Na2GeO3 (space group Cmc21) by LDA -> direction-averaged hole mass mh (harmonic mean) 3.056 m_e